| Crystal | Space group | Case | Theory | Remark | Result |
|---|---|---|---|---|---|
| diamond cubic Si | Fd-3m | interstitial Ni, charge 0, atom: Si with 1 Ni at 2.29 Å and 4 Si at 2.34 to 2.42 Å, 2.3 Å from the defect | PBEsol ΔSCF on r2SCAN geometries | such values missed their lab check; one k-point can split like atoms by about 0.3 eV; the frozen core may make Si's shifts 10 to 20% too large | EB(Si 2p) − EB(Si 2p, perfect crystal) 0.03 eV |
| amorphous phase of TiSi₂O₆ | - | one H2 molecule, at one cell's bottleneck, in a ring of 3 Ti, 4 Si and 7 O atoms, centred 2.22 Å from the nearest atom of the undisturbed glass, closest contact H to O 2.05 Å, at the transition state | r2SCAN+rVV10 | a learned potential made the glass | molecular Bader charge 0.00 e; bond distance within the molecule 0.742 Å; displacement of the most displaced atom of the amorphous host 0.16 Å; ΔE_strain of the amorphous host 0.08 eV |
| gas-phase reaction SiHMe(OEt)2 + H2O → SiMe(OH)(OEt)2 + H2 | - | - | ωB97M-V//PBE0-D3(BJ) | not checked against measurements; the barrier from the reactants' complex may be much higher | ΔH‡ (298 K), one step, relative to separated reactants 127.3 kJ/mol; GTS − ΣG(separated reactants) at 298 K and 1 bar, one step 176 kJ/mol; GTS − ΣG(separated reactants) at 500 K and 1 bar, one step 210 kJ/mol; GTS − ΣG(separated reactants) at 700 K and 1 bar, one step 244 kJ/mol |
| single Ru adatom on Zn-substituted Ta(110) (Zn in 1/4 of the top layer) | - | - | r2SCAN+rVV10 | the added element's arrangement is assumed | minimum adatom–Ta distance in the ground-state adsorption geometry 2.41 Å; height above the topmost atom of the clean surface at the most stable adsorption site 1.29 Å; Bader charge at the preferred adsorption site -0.97 e; adatom local spin magnetic moment, magnitude, by Hirshfeld analysis at the energetically most favorable site 0.00 μ_B |